Computed values

According to PBE0-D3(BJ), the gas-phase reaction ZrCl3(NMe2) → ZrCl2(NMe2) + Cl has an initial-state Zr-Cl bond length for the ligand that is lost of 2.353 Å, a summed Wiberg-Mayer bond order to the departing ligand of 0.95, a k_rel (relaxed force constant) of the bond undergoing dissociation of 220 N/m, a total Bader charge of the departing ligand in the reactant complex of -0.65 e and a ΔE_elec for dissociation into unrelaxed fragments of 515 kJ/mol.
According to RPBE//rev-vdW-DF2, the decomposition of Co(CO)₃(NO)* to Co(CO)₃* + NO* on Si-terminated CoSi₂(111) with an overlayer of 16.1 Si atoms nm⁻² (1.12 nm² cell) (remark: this method puts whole depositions too far uphill) has a reaction energy at infinite separation of the adsorbed species of 0.53 eV.
At the r2SCAN-D4//ωB97X-D3(BJ) level, the gas-phase dissociative electron attachment e⁻ + BBr3(OMe2) → BBr3⁻ + Me2O (remark: not checked against measurements) shows a thermochemical onset at 0 K of -0.55 eV.
According to RPBE on r2SCAN+rVV10 geometries, one Mg atom on free-standing monolayer GaSe with one Se vacancy in the upper face (remark: not checked against measurements; a trap on the path costs more to leave; from below, a trap on the path costs more to leave; leaving the opening costs more) has an energy barrier for penetration through the sheet from above, measured from the landing site of 0.57 eV and an Ea for penetration of the sheet from below, from the landing site of 0.38 eV.
At the rev-vdW-DF2 level, SiI2N(CH3)2 adsorbed on Si-terminated C54-TiSi2(111) shows a Bader charge on the adsorbate (net) of -0.62 e, an adsorbate-induced work function change, one adsorbate per 1.36 nm² of -0.13 eV and an ω_max of the adsorbate (harmonic) of 3039 cm-1.
At the rev-vdW-DF2 level, W-doped 2H-MoSe₂ monolayer (free-standing) with W replacing Mo and a neighbouring adsorbed H atom (remark: the same atoms are lower as another defect; not checked against measurements) shows a formation energy when neutral (from bcc W, H2 gas and bcc Mo) of 2.12 eV.
At the PBE0-D3(BJ) on r2SCAN+rVV10 geometries level, one He atom in a-SiO₂ (at one cell's lowest site, centred 3.23 Å from the nearest atom of the undisturbed glass, closest contact He to O 3.23 Å) (remark: not checked against measurements; a learned potential made the glass) shows an incorporation energy relative to the isolated gas species (negative if bound) of -0.05 eV.
At the transition-state theory on optB88-vdW//r2SCAN+rVV10 level, the reaction Hf(NMe2)4 → Hf(NMe2)3* + NMe2* (Hf(NMe2)4 = tetrakis(dimethylamido)hafnium) at a full inhibitor layer of diethyl sulfide (bound by Et2S → C2H5S* + C2H5*; 2.7 per nm²), less one molecule per cell, on clean W(110) (1.48 nm² cell, gas at 10 Pa) (remark: not checked against measurements; from a constrained structure, not a true saddle; the inhibitors move aside, over an unknown barrier; the product can fall back, so it assumes a further step that takes 1 s; the top may be a constrained point on the way into the layer; with estimated vibrations) shows a log10 of the site-normalised net rate (s⁻¹) at 150 °C, parallel reactions not considered of -13.0, a log10 of the site-normalised net rate (s⁻¹) at 250 °C, parallel reactions not considered of -14.3 and a log10 of the site-normalised net rate (s⁻¹) at 350 °C, parallel reactions not considered of -15.1.
According to DFT (PBEsol), antipolar orthorhombic (Pbca) HfO2 with Ba on 3.12% of the cation sites and compensating vacancies on 1.56% of the O sites (clamped to the polar phase's (111) plane at -1% biaxial strain, in its own lowest orientation, one quasi-random Hf31BaO63 cell) (remark: not checked against measurements) has an energy difference from the polar Pca2_1 film, E − E_film(Pca2_1) of -21.9 meV per formula unit.
According to HSE06 hybrid DFT, a Ru atom occupying a Nb lattice site (Ru_Nb) in ferroelectric lithium niobate [R3c, rhombohedral] has a d_min(Ru–O), q = +3 of 1.72 Å, an off-center displacement of Ru (charge state +3) of 0.15 Å, a d_min(Ru–O), q = +2 of 1.71 Å, an off-center displacement of Ru (charge state +2) of 0.10 Å, a d_min(Ru–O), q = +1 of 1.76 Å and an off-center displacement of Ru (charge state +1) of 0.07 Å.
According to rev-vdW-DF2//r2SCAN+rVV10, the reaction MoF6 → MoF5* + F* (dissociative adsorption) on TiN(100) clean surface (1.16 nm² cell) (remark: not checked against measurements; its electronic state is in doubt) has an E_ads of the unreacted molecule (negative = bound) of -3.97 eV.
According to DFT (PBEsol), layered hexagonal (held flat) Zn0.67Mg0.33O with uncompensated vacancies on 6.25% of the O sites (stress-free, one quasi-random Zn32Mg16O45 cell) (remark: not checked against measurements) has a unit-cell dimension a of 3.405 Å and a unit-cell edge c of 4.380 Å.
At the r2SCAN+rVV10//rev-vdW-DF2 level, the reaction 2 Co(CO)3(NO)(g) + 1/2 Si2Cl6(g) + 13/2 H2(g) → Co2Si(s) + 6 CO(g) + 3 HCl(g) + 2 NH3(g) + 2 H2O(g) (remark: this method missed its lab check, putting depositions too far uphill) shows a reaction energy without zero-point or thermal corrections of -0.46 eV, a ΔG_rxn (200 °C, each gas at 1 bar) of -2.92 eV, a ΔG_rxn (300 °C, each gas at 1 bar) of -3.55 eV and a ΔG_rxn (400 °C, each gas at 1 bar) of -4.15 eV.
At the LAK on r2SCAN geometries level, an O atom (bonded to 3 In and 1 Zn at 2.01 to 2.23 Å) in amorphous InGaZnO4 of low density (5.24 g/cm³) (defect-free, quenched sample 4) (remark: such values missed their lab check; a learned potential made the glass) shows an oxygen-17 quadrupolar coupling C_Q of 2.75 MHz.
According to HSE06 on r2SCAN geometries, interstitial H (charge 0; as H on metal; nearest metals Zn at 1.6 Å, Ga at 2.5 Å, Zn at 2.8 Å, Ga at 3.0 Å and In at 3.2 Å) in amorphous indium gallium zinc oxide with an atomic ratio of In:Ga:Zn = 1:3:2 (remark: not checked against measurements; a learned potential made the glass; the structure isn't a minimum in HSE06; this form is never the stable one in HSE06) has an overall ESR hyperfine broadening from In, Ga and H nuclei (standard deviation σ) of 16.7 mT, an overall ESR hyperfine broadening from In, Ga and H nuclei (standard deviation σ, single dominant nucleus excluded) of 3.2 mT and a spin-density participation ratio normalised to a cell of about 170 atoms of 0.034.
According to r2SCAN+rVV10//rev-vdW-DF2, CCHCHCHC on Ir(211) (remark: the same calculation in rev-vdW-DF2 missed its lab check) has a ΔE_form (ref. CH₄(g) and H₂(g)) of 4.76 eV.
At the HSE06 on r2SCAN geometries level, an H atom (neighbours Zn at 1.64 Å (which has 3 O), Zn at 1.69 Å (3 O); nearest O at 2.91 and 2.92 Å) at an O vacancy holding two H (charge 0; as two H on metals; the missing O was bonded to 1 Ga and 3 Zn; nearest metals Zn at 1.7 Å, Zn at 1.9 Å, Zn at 1.9 Å, Ga at 2.4 Å and In at 3.5 Å) in amorphous indium gallium zinc oxide with an atomic ratio of In:Ga:Zn = 1:2:1 (remark: such values missed their lab check, which had only other elements; a learned potential made the glass; includes a lasting rearrangement of the glass) shows a nuclear quadrupole coupling constant C_Q of ²H of 0.062 MHz and an electric field gradient asymmetry parameter of 0.47.
At the LDA on rescaled PBEsol geometries level, a hexagonal ruthenium(202̄1) slab [P6₃/mmc, hexagonal] (unreconstructed, terrace ending in a close pair of planes, vicinal to (10-10), second lowest-energy edge termination in PBEsol, whose least coordinated atom is Ru with 6 neighbours) (remark: not checked against measurements) shows a surface energy per unit area of 4.01 J m⁻².
At the r2SCAN meta-GGA level, wurtzite AlN alloyed with B and Gd at 8.33% and 8.33% of the cation sites, respectively (stress-free, one quasi-random Al40B4Gd4N48 cell, single domain) (remark: not checked against measurements) shows a stiffness matrix element C11 of 331 GPa, a stiffness matrix element C12 of 127 GPa, a stiffness matrix element C13 of 117 GPa, a stiffness matrix element C33 of 326 GPa and a stiffness matrix element C44 of 101 GPa.
According to r2SCAN ΔSCF on HSE06 geometries, an O atom (bonded to 2 Hf at 2.10 to 2.27 Å and 2 Zr at 2.13 to 2.26 Å; 5.4 Å into the orthorhombic Hf0.5Zr0.5O2 from the interface) in a stack of interface model of orthorhombic Hf₀.₅Zr₀.₅O₂(100) on a-Al₂O₃ (remark: atoms' shifts narrowly missed their lab check; one small model of the interface; the alloy is an ordered stand-in) has an O 1s core-level shift (CLS) from the average BE inside the orthorhombic Hf₀.₅Zr₀.₅O₂ layer of 0.21 eV.
At the rev-vdW-DF2 level, the reaction C6H6* → cyclo[CCHCHCHCHCH]* + H* on Rh(111) (remark: not checked against measurements) shows a reaction energy at infinite separation of the adsorbed species of 0.63 eV.
At the r2SCAN-D4//ωB97X-D3(BJ) level, the gas-phase dissociative ionization e⁻ + GaMe(Me-amd) → Ga(Me-amd)⁺ + CH3 + 2 e⁻ (Me-amd: N,N'-dimethylacetamidinato) (remark: not checked against measurements) shows a thermochemical onset at 0 K of 8.45 eV.
According to DFT (PBEsol), scandium-doped wurtzite AlN (41.7% of cation sites) ((0001) film at +1% biaxial strain, one quasi-random Al28Sc20N48 cell, single domain) (remark: not checked against measurements; functionals disagree widely) has an e33 of 3.80 C m⁻².
According to r2SCAN+rVV10, boron-doped wurtzite GaN (8.33% of cation sites) ((0001) film at -2% biaxial strain, one quasi-random Ga44B4N48 cell, single domain) (remark: not checked against measurements) has an e33 of 0.25 C m⁻², an e31 of -0.60 C m⁻², an e15 of -0.39 C m⁻² and an effective piezoelectric stress coefficient e31,f of a clamped film of -0.66 C m⁻².
According to r2SCAN+rVV10, one Kr atom in amorphous BN with sp² bonding (at one cell's lowest site, centred 2.76 Å from the nearest atom of the undisturbed glass, closest contact Kr to N 3.01 Å) (remark: not checked against measurements; the glass is a bond-switching model) has an incorporation energy relative to the isolated gas species (negative if bound) of 0.28 eV and a zero-point correction to the dissolution energy of 0.02 eV.
At the optB88-vdW//rev-vdW-DF2 level, the reaction Al(acac)I* → AlI* + acac* on Al/Co-terminated CoAl(110) (acac: acetylacetonate) (remark: this method puts whole depositions too far uphill; a pose with a barely broken bond is lower) shows a reaction energy at infinite separation of the adsorbed species of 0.82 eV.
According to r2SCAN meta-GGA, an Al atom occupying a Ga lattice site next to a F atom occupying a N lattice site (Al_Ga–F_N) in wurtzite gallium nitride [P6₃mc, hexagonal] (in its lowest form at each charge) (remark: not checked against measurements) has a P_min (q = +2, EF at VBM), lowest principal value of the elastic dipole tensor Pij (P > 0 for expansion) of 2.5 eV, a middle principal elastic dipole moment at charge +2, Fermi level at VBM (sign convention: positive expands the crystal) of 9.0 eV and a largest principal value of the elastic dipole tensor in charge state +2 with the Fermi level at the VBM (positive for lattice expansion) of 9.4 eV.
At the r2SCAN-D4//rev-vdW-DF2 level, the sublimation 1/4 Cu4(C3H5O2)4(s) → CuC3H5O2(g) (C3H5O2 has SMILES CCC(=O)[O-]) (molecular crystal, space group P-1, 2 formula units per primitive cell, an ordered model of a disordered crystal) (remark: the same calculation in rev-vdW-DF2 missed its lab check on differences between like compounds; the crystal's bond lengths may be wrong, to judge by measurements) shows a static sublimation energy without vibrational contributions of 298.0 kJ/mol and a molar enthalpy of sublimation at T = 298 K, taken as the electronic sublimation energy minus 2RT of 293.1 kJ/mol.
At the r2SCAN meta-GGA level, hexagonal aluminum nitride [P6₃mc, hexagonal] (wurtzite structure, under a constant hydrostatic tension of 2 GPa, in tension along [0001], other stresses relaxed, stress and strain counted from the hydrostatic state) shows a true tensile stress σ at ε = 15% of 40.2 GPa, a true tensile stress σ at ε = 16.2% of 40.0 GPa and a true tensile stress σ at ε = 17.5% of 38.8 GPa.
At the r2SCAN molecular dynamics level, one impact of a neutral 15 eV Ar atom on restructured a-Si₃N₄ with NH₂ and NH (incident along the normal, on a line that passes 1.12 Å from N 4.2 Å below the top and 0.41 Å from Si 5.2 Å below the top, slab at 0 K, depths below the host's highest atom, negative above it) (remark: the total energy wasn't well conserved; one trajectory, not a mean; a learned potential made the glass) shows an E_kin,proj(t = 1.3 fs) of 15.01 eV, an E_kin,proj(t = 8.8 fs) of 14.96 eV, an E_kin,proj(t = 16.3 fs) of 14.79 eV, an E_kin,proj(t = 23.8 fs) of 14.51 eV, an E_kin,proj(t = 31.3 fs) of 14.22 eV and an E_kin,proj(t = 38.8 fs) of 13.31 eV.
At the r2SCAN meta-GGA level, a peroxide defect formed by hole self-trapping (charge state +2) in amorphous In-Ga-Zn-O (In:Ga:Zn = 1:1:4) (mean over sites at the top of the valence band, Fermi level at the conduction band minimum, against the perfect film) (remark: a learned potential made the glass; not checked against measurements, and a related check on crystals missed) shows a formation energy of the defect in the +2 charge state of 3.03 eV.
At the optB88-vdW//rev-vdW-DF2 level, the formation of cyclo[C(CH₂)CCCHCH]* and H* from cyclo[C(CH₂)CCHCHCH]* on the Sc/Si-terminated ScSi(010) slab (bulk axes c < a < b) (remark: the same calculation in rev-vdW-DF2 missed its lab check) shows a reaction barrier measured from the adsorbed reactant of 1.54 eV.